Computed values

Pd4AuCd3 (space group Pmmm, No. 47) by r2SCAN -> mean atomic volume 17 A^3/atom